First-principles data

Task: estimate the DFT (PBEsol) result for a ZrMo2SiC4(11-20) slab (P3m1, #156) (6.8 Å thin film).
Answer: surface energy 2.19 J/m^2